First-principles data

Within DFT (PBE), Co2PdNi [Pmmm, orthorhombic] is found to have a volume of 12.2 Å³ per atom.